{"compound": "ditungsten carbide (010)/boron arsenide (110) stack", "method": "r²SCAN+rVV10", "shortest film–substrate distance [Å]": 1.60, "dipole-induced potential shift at the interface [eV]": -0.56}
{"compound": "tantalum nitride (10-10) [P-6m2]/yttrium fluoride (010) stack", "method": "r²SCAN+rVV10", "shortest film–substrate distance [Å]": 2.61, "dipole-induced potential shift at the interface [eV]": 0.18}
{"compound": "copper(110)/aluminum antimonide (110) stack", "method": "r²SCAN+rVV10", "shortest film–substrate distance [Å]": 2.47, "dipole-induced potential shift at the interface [eV]": 0.16}
{"compound": "ZrW2(111)/tantalum pentoxide (100) stack", "method": "r²SCAN+rVV10", "shortest film–substrate distance [Å]": 2.12, "dipole-induced potential shift at the interface [eV]": -0.90}
{"compound": "hafnium(10-11)/neodymium scandate (001) stack", "method": "r²SCAN+rVV10", "shortest film–substrate distance [Å]": 2.09, "dipole-induced potential shift at the interface [eV]": 1.96}
{"compound": "vanadium aluminum carbide (0001)/bismuth oxyfluoride (001) stack", "method": "r²SCAN+rVV10", "shortest film–substrate distance [Å]": 1.99, "dipole-induced potential shift at the interface [eV]": 0.98}
{"compound": "PtSn(10-10)/antimony trisulfide (100) stack", "method": "r²SCAN+rVV10", "shortest film–substrate distance [Å]": 2.48, "dipole-induced potential shift at the interface [eV]": 0.19}
{"compound": "tungsten diboride (0001)/ε-GaSe(0001) stack", "method": "r²SCAN+rVV10", "shortest film–substrate distance [Å]": 2.60, "dipole-induced potential shift at the interface [eV]": 0.40}
{"compound": "AlB2-type yttrium disilicide (10-10)/gallium phosphide (110) stack", "method": "r²SCAN+rVV10", "shortest film–substrate distance [Å]": 2.31, "dipole-induced potential shift at the interface [eV]": -0.16}
{"compound": "tantalum diboride (10-12)/calcium sulfide (100) stack", "method": "r²SCAN+rVV10", "shortest film–substrate distance [Å]": 2.55, "dipole-induced potential shift at the interface [eV]": 1.50}
{"compound": "scandium trialuminide (100)/BST50(110) [perovskite (100)] stack", "method": "r²SCAN+rVV10", "shortest film–substrate distance [Å]": 2.13, "dipole-induced potential shift at the interface [eV]": -0.53}
{"compound": "copper(111)/MgB9N(0001) stack", "method": "r²SCAN+rVV10", "shortest film–substrate distance [Å]": 2.09, "dipole-induced potential shift at the interface [eV]": 0.30}
{"compound": "PdHg(101)/strontium peroxide (001) stack", "method": "r²SCAN+rVV10", "shortest film–substrate distance [Å]": 2.81, "dipole-induced potential shift at the interface [eV]": 0.80}
{"compound": "titanium disilicide (010) [Fddd]/lithium chloride (100) stack", "method": "r²SCAN+rVV10", "shortest film–substrate distance [Å]": 2.67, "dipole-induced potential shift at the interface [eV]": 1.20}
{"compound": "TaNi3(010)/cubic cadmium sulfide (110) stack", "method": "r²SCAN+rVV10", "shortest film–substrate distance [Å]": 2.17, "dipole-induced potential shift at the interface [eV]": 0.23}
{"compound": "protactinium(110)/trigonal silicon nitride (10-10) stack", "method": "r²SCAN+rVV10", "shortest film–substrate distance [Å]": 2.14, "dipole-induced potential shift at the interface [eV]": 0.01}